Computed values

We ran r²SCAN on D03 NiFe$_{3}$ (at 12 GPa) and found that its net spin moment is 2.25 μ_B/atom.
When MgGeZn4O6 (P3m1) is calculated with PBEsol (remark: doubtful: it includes the strain energy of another functional's geometry), the formation energy is -1.58 eV atom⁻¹.